compound; space group; functional; remark; mixing enthalpy with respect to I-4m2 CaMgTl2Al and I-4m2 CaAgTl2Al [meV/atom]
Ca3Mg2AgTl6Al3; F222; SOGGA11; doubtful: it includes the strain energy of another functional's geometry; -2.377